{"compound": "In5CuS8 thiospinel", "method": "r2SCAN", "crystal density [g/cm^3]": 4.81, "decomposition energy ΔE_d (compound minus competing phases) [meV per atom]": -7, "E_coh [eV atom⁻¹]": 3.55, "experiment": "Cu0.5In2.5S4 (alloy, spinel, Fd-3m): density = 4.85 g/cm³ (X-ray density)"}
{"compound": "ordered Mg0.25Zn0.75Se", "space_group": "I-42m, no. 121", "method": "strained cells' stresses (r2SCAN)", "longitudinal modulus used as AMSET input [GPa]": 95}
{"compound": "Al2Sr3P4", "space_group": "C2/c, no. 15", "method": "Boltzmann equation in r2SCAN+rVV10", "r2SCAN BTE coherent share of κ_lat at room temperature [%]": 6.30, "lattice thermal conductivity anisotropy ratio κ_max/κ_min at room temperature (BTE, r2SCAN)": 1.25, "300 K lattice thermal conductivity (LTC) in the lowest-κ direction from r2SCAN Boltzmann transport calculations [W/(m·K)]": 2.41, "mean relative phonon linewidth at room temperature (BTE, r2SCAN) [%]": 1.57, "average lattice thermal conductivity at room temperature from the Boltzmann transport equation with r2SCAN [W/(m·K)]": 2.80}
{"compound": "ZnAg2SiSe2S2", "space_group": "C2, no. 5", "method": "HSE06", "calculated minimum direct energy gap [eV]": 1.99}